PbRe₂O₆ (space group R3̄m, no. 166) ([0001] axis strained by +2.4%, remaining dimensions unchanged) was studied in PBE, where its uniaxial stress, positive in tension equals 8.563 GPa. Within PBE+D3(BJ), CuGaBr₄ (space group C2/m, no. 12) (under uniaxial strain of +0.5% in the [010] direction) (remark: doubtful) is found to have a uniaxial stress, positive in tension of 0.143 GPa.